## clinopyroxene CaZnGe2O6 (space group C2/c), holes
HSE06+SOC results
S at carrier concentration 1e+18 cm⁻³ and T = 600 K: 781 μV/K
S at carrier concentration 1e+19 cm⁻³ and T = 600 K: 582 μV/K
S at carrier concentration 1e+20 cm⁻³ and T = 600 K: 385 μV/K
S at carrier concentration 1e+21 cm⁻³ and T = 600 K: 193 μV/K

## WMo<sub>2</sub>Se<sub>4</sub>S<sub>2</sub> (space group P3m1), electrons
r2SCAN+SOC results
remark: The undoped crystal's own electrons and holes change the coefficient by 10 μV/K or more up to 10¹⁸ per cm³ at 900 K, and the second set's often at heavier doping and lower temperature too. Those values hang on the gap, and on giving electrons and holes the same relaxation time. r2SCAN usually makes a gap too narrow. HSE06 gives these bands a gap of 1.13 eV
maximum power factor per unit relaxation time (PF/τ) at 300 K: 7.0 ×10¹⁰ W/(m K² s)
maximum power factor per unit relaxation time (PF/τ) at 600 K: 20 ×10¹⁰ W/(m K² s)
maximum power factor per unit relaxation time (PF/τ) at 900 K: 35 ×10¹⁰ W/(m K² s)

## Ca2CuRh3O8 (space group Cm)
r2SCAN results
Ca root mean square displacement (1D RMSD) at 0 K: 0.048 angstrom
Cu root mean square displacement (1D RMSD) at 0 K: 0.045 angstrom
Rh root mean square displacement (1D RMSD) at 0 K: 0.031 angstrom
O root mean square displacement (1D RMSD) at 0 K: 0.053 angstrom

## Ni<sub>5</sub>Ir (space group P4/mmm)
r2SCAN+SOC results
MAE density: 0.31 MJ/m³
magnetocrystalline anisotropy (MCA): 0.022 meV per magnetic atom

## Na<sub>6</sub>Mg<sub>2</sub>(CO<sub>3</sub>)<sub>4</sub>(SO<sub>4</sub>) (space group Fd-3), at 300 K
r2SCAN results
heat-capacity-weighted anharmonic phonon linewidth as a percentage of frequency: 3.3

## KTeF6 (space group R-3m)
HSE06 results
largest unsigned sphere-projected magnetic moment among tellurium sites: 0.15 Bohr magnetons
largest unsigned sphere-projected magnetic moment among fluorine sites: 0.12 Bohr magnetons

## Sr<sub>2</sub>Mn(BO<sub>3</sub>)<sub>2</sub> (space group R-3m)
r2SCAN+SOC results
orbital moment μ<sub>L</sub> of Mn with magnetisation parallel to [1 2 −3]: 0.002 Bohr magnetons
m<sub>orb</sub>(Mn) for M ∥ a: 0.002 Bohr magnetons

## AlSnSbO<sub>6</sub> (space group P-31c), antimony vacancy defect (Vac<sub>Sb</sub>)
HSE06 results
trap level E<sub>t</sub> − E<sub>v</sub> (+2/+1): 1.15 eV

## BaV<sub>2</sub>F<sub>8</sub> (space group C2/m)
r2SCAN+SOC results
orbital moment per V atom for M ∥ [0.47 0 1]: -0.035 Bohr magnetons

## ordered Ga<sub>0.25</sub>Al<sub>0.75</sub>N (space group Cm)
r2SCAN results
remark: signs depend on the cell's orientation
nonlinear optical coefficient d<sub>11</sub>: -1.45 pm/V
nonlinear optical coefficient d<sub>32</sub>: -0.80 pm/V
nonlinear optical coefficient d<sub>13</sub>: -0.78 pm/V
nonlinear optical coefficient d<sub>33</sub>: -0.24 pm/V
nonlinear optical coefficient d<sub>31</sub>: -0.20 pm/V
nonlinear optical coefficient d<sub>12</sub>: -0.11 pm/V

## Zr<sub>2</sub>Fe<sub>3</sub>Cu (space group P6<sub>3</sub>/mmc)
r2SCAN+SOC results
MAE density: 1.06 MJ/m³
magnetocrystalline anisotropy (MCA): 0.19 meV per magnetic atom

## c-Si, phosphorus interstitial (P<sub>i</sub>)
DD-RSH-CAM results
trap level E<sub>t</sub> − E<sub>v</sub> (+1/0): 0.50 eV
trap depth E<sub>c</sub> − E<sub>t</sub> (+1/0): 0.59 eV
trap level E<sub>t</sub> − E<sub>v</sub> (0/−1): 0.64 eV
trap depth E<sub>c</sub> − E<sub>t</sub> (0/−1): 0.44 eV

## BaNb<sub>2</sub>O<sub>3</sub>(PO<sub>4</sub>)<sub>2</sub> (space group R-3c), electrons
HSE06+SOC results
S at carrier concentration 1e+18 cm⁻³ and T = 600 K: -807 μV/K
S at carrier concentration 1e+19 cm⁻³ and T = 600 K: -609 μV/K
S at carrier concentration 1e+20 cm⁻³ and T = 600 K: -410 μV/K
S at carrier concentration 1e+21 cm⁻³ and T = 600 K: -212 μV/K

## Fe<sub>3</sub>Ir (space group P4/mmm)
r2SCAN+SOC results
MAE density: -4.57 MJ/m³
magnetocrystalline anisotropy (MCA): -0.48 meV per magnetic atom

## α-V<sub>2</sub>O<sub>5</sub>, molybdenum substitutional on vanadium (Mo<sub>V</sub>), in the growth that favours it most
r2SCAN+rVV10 with HSE06 band edges results
remark: further charges may be stable
defect formation energy at mid-gap: -0.64 eV

## La<sub>2</sub>O<sub>2</sub>Se (space group I4/mmm)
r2SCAN results
effective mass of the electron polaron: 2.0 m_0

## V6AuSb (space group Pm-3)
r2SCAN+SOC results
MAE density: -0.48 MJ/m³
magnetocrystalline anisotropy (MCA): -0.060 meV per magnetic atom

## Mn<sub>4</sub>AuGeN<sub>2</sub> (space group P-6m2), 197Au Mössbauer spectrum
r2SCAN results
electric quadrupole splitting at the gold nucleus: -0.84 mm/s
V<sub>zz</sub>(Au): -7.36 ×10²¹ V/m²
asymmetry parameter of the electric field gradient at Au: 0.71

## K(HF)(H<sub>2</sub>PO<sub>4</sub>) (space group P2<sub>1</sub>/c), electrons
r2SCAN+SOC results
S at carrier concentration 1e+20 cm⁻³ and T = 900 K: -172 μV/K

## LaIrAsO (space group P4/nmm)
r2SCAN results
unsigned quadrupole coupling constant (QCC) of Ir: 57.1 MHz
position of the highest-frequency peak in the iridium NQR spectrum: 28.6 MHz

## Co<sub>3</sub>Ir<sub>2</sub> (space group C2/m)
r2SCAN results
Co root mean square displacement (1D RMSD) at 298 K: 0.068 angstrom
Ir root mean square displacement (1D RMSD) at 298 K: 0.060 angstrom

## AuSc<sub>2</sub>NpO<sub>8</sub> (space group C2/m)
r2SCAN results
V<sub>zz</sub>(Au): 1.92 ×10²¹ V/m²
asymmetry parameter of the electric field gradient at Au: 0.81
unsigned quadrupole coupling constant (QCC) of Au: 25.4 MHz
position of the highest-frequency peak in the gold NQR spectrum: 14.0 MHz

## GdZnAsO (space group P4/nmm)
r2SCAN+SOC results
MAE density: -0.29 MJ/m³
magnetocrystalline anisotropy (MCA): -0.12 meV per magnetic atom

## La2IrSn (space group Cmcm)
r2SCAN results
V<sub>zz</sub>(Ir): -56.1 ×10²¹ V/m²
asymmetry parameter of the electric field gradient at Ir: 0.07